First-principles data

[HISS] NiZnAs in F4̄3m, Co_Ni, 1-in-8 replacement: density of states within about 0.4 eV of the Fermi energy = 0.332 states/eV per atom
[r²SCAN] Pt6Zn8Al in R-3, neutral H interstitial, 30-atom cell: density of states within about 0.4 eV of the Fermi energy = 0.350 states/eV per atom
[r²SCAN+SOC] Ti₂GaC MAX phase, Cu_Ti, 1-in-16 replacement: density of states within about 0.4 eV of the Fermi energy = 0.488 states/eV per atom
[HSE06] MnCo2Al in Fm-3m, Fe substituting for Mn, 1 in 8: density of states within about 0.4 eV of the Fermi energy = 0.579 states/eV per atom, spin polarization P close to the Fermi level = -42.85 %, net magnetic moment of the simulation cell (spin only) = 41.41 Bohr magnetons, max. atomic spin moment m_s = 3.445 Bohr magnetons
[r²SCAN] SrMg₂Rh₂ in I4/mmm, Al_Mg, 1-in-10 replacement: density of states within about 0.4 eV of the Fermi energy = 0.384 states/eV per atom
[mBEEF] SrZnSi in P6₃/mmc, V_Sr (q = 0), 24-atom supercell: density of states within about 0.4 eV of the Fermi energy = 0.342 states/eV per atom
[PBEsol] PtPdNi2Si2 in P4mm, Cu substituting for Ni, 1 in 8: density of states within about 0.4 eV of the Fermi energy = 0.274 states/eV per atom
[SCAN+rVV10] Sc6Te3S2 in C2: density of states within about 0.4 eV of the Fermi energy = 0.617 states/eV per atom
[OFR2] LaRu2AlInB in P4mm: density of states within about 0.4 eV of the Fermi energy = 0.395 states/eV per atom
[LDA] Zr₃Se₂Te₄ in P3̄m1, Bi_Zr (next to 6 Te), 1-in-12 replacement: density of states within about 0.4 eV of the Fermi energy = 0.346 states/eV per atom
[r²SCAN] W₂MoGe₂Si₄ in I4mm, W_Ge (q = 0) (next to 4 Mo, 5 Si and 1 W), 36-atom supercell: density of states within about 0.4 eV of the Fermi energy = 0.242 states/eV per atom
[LDA] PdCu₂Se₄ in Imma: density of states within about 0.4 eV of the Fermi energy = 0.644 states/eV per atom
[LDA] TaTi₉Rh₆ in Cm, pair in the far arrangement: density of states within about 0.4 eV of the Fermi energy = 0.894 states/eV per atom
[r²SCAN] NbO in Pm3̄m, Ag_Nb, 1-in-12 replacement: density of states within about 0.4 eV of the Fermi energy = 0.387 states/eV per atom
[HSE06] Ba8SrPt4 in P-1, neutral Ba interstitial, 26-atom cell: density of states within about 0.4 eV of the Fermi energy = 0.607 states/eV per atom
[HSE06] SrAgO₂ in P4/mmm, V_O (q = 0), 32-atom supercell: density of states within about 0.4 eV of the Fermi energy = 0.125 states/eV per atom
[r²SCAN] PtRh2S4 in I41/amd: density of states within about 0.4 eV of the Fermi energy = 0.516 states/eV per atom
[rVV10] HfTi₂B₄ in Immm: density of states within about 0.4 eV of the Fermi energy = 0.376 states/eV per atom
[r²SCAN] fct FePt, Zn_Fe, doped with 6.25% zinc: density of states within about 0.4 eV of the Fermi energy = 0.589 states/eV per atom, spin polarization P close to the Fermi level = -55.02 %, net magnetic moment of the simulation cell (spin only) = 53.84 Bohr magnetons, max. atomic spin moment m_s = 3.348 Bohr magnetons
[LDA] Sr₂Ag₂Zn in C2/m: density of states within about 0.4 eV of the Fermi energy = 0.566 states/eV per atom
[PBEsol] ScRh₃B₄ in P6₃/m, V_B (q = 0) (8-fold site), 32-atom supercell: density of states within about 0.4 eV of the Fermi energy = 0.262 states/eV per atom
[SOGGA] ordered EuSe₀.₅S₁.₅ in Imm2: density of states within about 0.4 eV of the Fermi energy = 1.513 states/eV per atom, spin polarization P close to the Fermi level = 93.99 %, max. atomic spin moment m_s = 6.238 Bohr magnetons
[HSE06] CdCu₅As₂S₆Se₂ in P1, middle dopant pair: density of states within about 0.4 eV of the Fermi energy = 0.191 states/eV per atom
[optB88-vdW] TiV₅ in C2/m, Hf_Ti, 1-in-4 replacement: density of states within about 0.4 eV of the Fermi energy = 1.593 states/eV per atom